Computed values

Formula; Symmetry; Method; Remark; Formation energy [eV/atom]
Ga4 Pb1; I4/m, tetragonal; optB88-vdW; -; 0.05
Nb2 S6 Sn1; P-3m1, trigonal; DFT (PBEsol); doubtful: it includes the strain energy of another functional's geometry; -0.85
CaAlGa3; I-4m2; r²SCAN+SOC; -; -0.41
Al1 In3 P3 Sb1; Cm, monoclinic; PET-OMat-S+D3(BJ) (machine-learned potential); -; -0.18
In1 La2; Cmcm, orthorhombic; optB86b-vdW; doubtful: it includes the strain energy of another functional's geometry; -0.35
CdLaZnIn2; I4mm; r2SCAN meta-GGA; -; -0.46
CsLiS2; Imm2; r2SCAN meta-GGA; doubtful: it relaxed to a cell whose proportions differ from the given one's by over 8%; -1.00
Co1 Ir2 Ta1; I-4m2, tetragonal; r²SCAN+rVV10; doubtful: it includes the strain energy of another functional's geometry; -0.38
Ba2Al7Si; P-4m2; r2SCAN meta-GGA; -; -0.26
Al1 As4 In4 Sb1; R3m, rhombohedral; DFT (PBEsol); -; -0.19
B1 Ba1 O3; P1, triclinic; DFT (PBEsol); -; -2.45
Ga3 In3 S1 Se2 Te3; P1, triclinic; DFT-LDA; doubtful: it includes the strain energy of another functional's geometry; -0.35
Au1 Cl4 Cs5; I4/mmm, tetragonal; PET-OMat-S (machine-learned potential); -; -1.76
CdZn4Se2Te3; R3m; PET-OMat-S (machine-learned potential); -; -0.52
Hf6Mn3Ni2Ir; Immm; DFT (PBEsol); -; -0.40
Nb3 Te2; I4/mmm, tetragonal; r²SCAN+rVV10; doubtful: it includes the strain energy of another functional's geometry; -0.42
Ta1 V1 Zr2; R-3m, rhombohedral; HSE06 hybrid DFT; "not the ground state; doubtful"; 0.03
Nb1 Si1 Ta2; Ama2, orthorhombic; HSE06 hybrid DFT; -; -0.37
Cd4 Hg1 S4 Se1; R3m, rhombohedral; HSE06 hybrid DFT; -; -0.67
K2 Li2 Sn1 Te4; Fmm2, orthorhombic; r2SCAN meta-GGA; -; -0.95
CdZrNi2; P4/mmm; SevenNet-l3i5 (machine-learned potential); -; -0.21
Ag1 La1 Mg1 Pd1; R3m, rhombohedral; r2SCAN meta-GGA; -; -0.52
Cu3 Mo1 Ti4; P4mm, tetragonal; DFT (PBEsol); -; 0.00
SnP; R3m; HSE06+D3(BJ); doubtful: it includes the strain energy of another functional's geometry; 0.05
Al1 As6 In6 P1; R3m, rhombohedral; r²SCAN+D3(BJ); doubtful: it includes the strain energy of another functional's geometry; -0.39
Ge3 Si2 Sn5; R3m, rhombohedral; r2SCAN meta-GGA; -; 0.16
Ag1 Co1 Zr4; P4/mmm, tetragonal; SevenNet-l3i5 (machine-learned potential); -; -0.15
Cr4Se5S3; Cm; r²SCAN+rVV10; -; -0.55
Mo3 Rh2 W3; P-4m2, tetragonal; DFT-LDA; -; 0.09
Rh1 Sc2 Zn1; P4/mmm, tetragonal; DFT (PBEsol); -; -0.68
Cr2 Hf6 In3 Nb1; Cmmm, orthorhombic; MACE-MPA-0 (machine-learned potential); -; -0.06
Mg4 O8 Si1 Sn1; P3m1, trigonal; WC; doubtful: it includes the strain energy of another functional's geometry; -2.47